First-principles data

Q: What does HSE06 give for tungstia (Pm-3m, cubic) (remark: doubtful)?
A: The orientationally averaged effective hole mass (harmonic average) is 1.584 m0.